We ran ωB97X-D3(BJ) on gaseous ZrF4(PH3)⁻ (doublet, in loosely held pieces, anion of: tetrafluoro(phosphine)zirconium) and found that its Zr-F distance (min.) is 1.992 angstrom and its distance between the zirconium and phosphorus atoms is 4.442 angstrom.